1. otherwise hydrogen-covered silicon (001)-(2×1) surface, reaction Ge2H6(g) → GeH3* + GeH3* (dissociative adsorption) at neighbouring atoms of two dimers in one row (bare Ge and bare Ge), 2.36 nm² cell: r²SCAN+rVV10 Ge-Ge distance at the transition state (a bond that the reaction forms, shorter of two) 2.79 Å, Ge-Ge distance at the transition state (a bond that the reaction forms, longer of two) 2.97 Å, d(Ge–Ge) at the TS (bond cleaved) 2.58 Å, ν_i(TS), lower bound 112 cm⁻¹